Computed values

Al7BN8 [Cm], interstitial Mo, an ordered alloy / r2SCAN with HSE06 band edges (remark: a lower state may be missing; a further charge may be stable) / upper limit of the stable charge-state range 5 e
w-indium mononitride, Au at an interstitial site (Auᵢ) / HSE06 (remark: a lower state may be missing; a further charge may be stable; this method missed its lab check) / upper limit of the stable charge-state range 1 e / lowest stable net charge 0.00 e
ferroelectric lithium metatantalate [R3c], Ta-site Rh (Rh_Ta) / DD-RSH-CAM (remark: the carriers may be the host's own; a charge may not be stable; a further charge may be stable) / upper limit of the stable charge-state range 3 e
MgZnO2 [Pmc21], F on O's site, an ordered alloy, on the 2a site with 2 Mg + 2 Zn neighbours at a mean 1.98 Å / HSE06 (remark: this method missed its lab check) / upper limit of the stable charge-state range 1 e / lowest stable net charge 0.00 e
Al₈SbAs₇ [F4̄3m], Ru at an interstitial site (Ruᵢ), an ordered alloy / DD-RSH-CAM (remark: a lower state may be missing; a charge may not be stable; this method missed its lab check) / upper limit of the stable charge-state range 2 e
Al2SbAs [P-4m2], Pb on Al's site, an ordered alloy / HSE06 (remark: this method missed its lab check) / upper limit of the stable charge-state range 1 e / lowest stable net charge 0.00 e
cubic SrTiO3 [Pm-3m], Rh on Ti's site / DD-RSH-CAM (remark: the carriers may be the host's own; a charge may not be stable; a further charge may be stable) / upper limit of the stable charge-state range 3 e
monoclinic zirconium(IV) oxide [P2₁/c], Zr-site Sc (Sc_Zr) / DD-RSH-CAM (remark: a further charge may be stable; this method missed its lab check) / upper limit of the stable charge-state range 1 e / lowest stable net charge -1 e
Mg3CdTe4 [P-43m], Li on Mg's site, an ordered alloy / HSE06 (remark: not checked against measurements) / upper limit of the stable charge-state range 1 e / lowest stable net charge -1 e
B3 aluminum monophosphide, Pt at an interstitial site (Ptᵢ) / HSE06 (remark: a lower state may be missing; a charge may not be stable; this method missed its lab check) / upper limit of the stable charge-state range 2 e
orthorhombic diantimony triselenide [Pnma], Se-site N (N_Se), on the 4c site with 3 Sb neighbours at a mean 2.87 Å / HSE06 (remark: a charge may not be stable; a further charge may be stable; not checked against measurements) / upper limit of the stable charge-state range 4 e
anosovite-type tritantalum pentanitride, Ta-site Ag (Ag_Ta), on the 8f site with 6 N neighbours at a mean 2.09 Å / r2SCAN with HSE06 band edges / upper limit of the stable charge-state range 4 e / lowest stable net charge -4 e
Zn₄SeS₃ [P4̄3m], Cu at an interstitial site (Cuᵢ), an ordered alloy / DD-RSH-CAM (remark: a lower state may be missing; a charge may not be stable; this method missed its lab check) / upper limit of the stable charge-state range 2 e
gallium aluminum phosphide (GaAl₃P₄) [P4̄3m], Ga-site K (K_Ga), an ordered alloy / DD-RSH-CAM (remark: a further charge may be stable) / upper limit of the stable charge-state range 1 e / lowest stable net charge -2 e
HfZrO4 [P-1], K on Hf's site, an ordered alloy / DD-RSH-CAM (remark: a further charge may be stable) / upper limit of the stable charge-state range 1 e / lowest stable net charge -3 e
cristobalite-like germanium(IV) selenide [I4̄2d], Ge-site Be (Be_Ge) / DD-RSH-CAM (remark: a further charge may be stable) / upper limit of the stable charge-state range 0.00 e / lowest stable net charge -2 e
cubic BAs [F-43m], Sc on B's site / DD-RSH-CAM / upper limit of the stable charge-state range 1 e / lowest stable net charge 0.00 e
clausthalite (lead monoselenide), Na at an interstitial site (Naᵢ) / r2SCAN+rVV10 with HSE06 band edges (remark: a lower state may be missing; this method missed its lab check) / upper limit of the stable charge-state range 1 e / lowest stable net charge 0.00 e
MgAl2O4 spinel [Fd-3m], Zr on Al's site / r2SCAN with HSE06 band edges (remark: this method missed its lab check) / upper limit of the stable charge-state range 1 e / lowest stable net charge -1 e
BiSbTe₃ [P2/m], Bi-site Pt (Pt_Bi), an ordered alloy / DD-RSH-CAM (remark: this method missed its lab check) / upper limit of the stable charge-state range 1 e / lowest stable net charge -1 e
magnesium zinc selenide (MgZn₃Se₄) [P4̄3m], Al at an interstitial site (Alᵢ), an ordered alloy / r2SCAN with HSE06 band edges (remark: a lower state may be missing) / upper limit of the stable charge-state range 3 e / lowest stable net charge 0.00 e
gallium aluminum arsenide (Ga₇AlAs₈) [F4̄3m], Al-site W (W_Al), an ordered alloy / r2SCAN with HSE06 band edges / upper limit of the stable charge-state range 1 e / lowest stable net charge -1 e
titanium adatom on a single layer of TiS₃ in vacuum, with no substrate / dielectric-dependent range-separated hybrid r2SCAN / largest stable q (signed) 2 e / lower end of the range of stable charges 0.00 e
tetragonal barium metatitanate [P4mm], Ba-site Cd (Cd_Ba) / r2SCAN with HSE06 band edges (remark: the perfect host is probably unstable at 0 K; the carriers may be the host's own; a charge may not be stable) / upper limit of the stable charge-state range 2 e
hafnium(IV) silicate [I4₁/amd], Si-site Cu (Cu_Si) / HSE06 (remark: this method missed its lab check) / upper limit of the stable charge-state range 1 e / lowest stable net charge -3 e
c-diindium trioxide, O-site As (As_O) / HSE06 (remark: the carriers may be the host's own; a charge may not be stable; a further charge may be stable; not checked against measurements) / upper limit of the stable charge-state range 7 e
corundum-type gallium sesquioxide, O-site Se (Se_O) / r2SCAN with HSE06 band edges (remark: a further charge may be stable) / upper limit of the stable charge-state range 6 e / lowest stable net charge 0.00 e
dysprosium sesquioxide [Ia3̄], Dy-site Ca (Ca_Dy), on the 8a site with 6 O neighbours at a mean 2.28 Å / HSE06 (remark: not checked against measurements) / upper limit of the stable charge-state range 1 e
gallium aluminum phosphide (Ga₃AlP₄) [P4̄3m], Mn at an interstitial site (Mnᵢ), an ordered alloy / HSE06 (remark: a lower state may be missing; this method missed its lab check) / upper limit of the stable charge-state range 2 e / lowest stable net charge 0.00 e
Zn2SnO4 [P4122], Ru on Sn's site / HSE06 / upper limit of the stable charge-state range 1 e / lowest stable net charge -1 e
zincblende aluminium antimonide, Al-site Ir (Ir_Al) / r2SCAN+rVV10 with HSE06 band edges (remark: a charge may not be stable) / upper limit of the stable charge-state range 2 e
ferroelectric LiNbO3 [R3c], interstitial K / DD-RSH-CAM (remark: a lower state may be missing; the guest may have taken a host atom's site; a further charge may be stable; this method missed its lab check) / upper limit of the stable charge-state range 1 e / lowest stable net charge 0.00 e